fluorite-type titanium hydride was studied in LAK, where its near-Fermi-level density of states (DOS, window half-width ≈ 0.2 eV) equals 0.559 states/eV per atom and its mean Fermi speed equals 1.960 10⁵ m/s.
Within r2SCAN+rVV10, titanium nitride bromide (R$\bar{3}$m) (-0.75% isotropic strain within the (0001) plane) is found to have a hole conductivity effective mass (directional harmonic mean) of 0.997 m₀.
Within MACE-MPA-0 (machine-learned potential), CoCr (R$\bar{3}$m) is found to have a total-energy difference E − E_P4/mmm of 106.5 meV per atom.
CoPd$_5$Si$_3$ (I$\bar{4}$m2) was studied in HISS, where its cell volume per atom equals 14.4 Å^3/atom.